{"compound": "Pd2AuSb", "space_group": "Fm-3m", "method": "r²SCAN", "bare intraband plasma frequency ħω_p [eV]": 6.50, "energy of the lowest plasmon mode [eV]": 11.64, "opaque-surface solar absorptance α_sol [%]": 37, "VLT (10 nm film) [%]": 23, "average interband dielectric loss factor ε″ over the 800–2500 nm band": 21}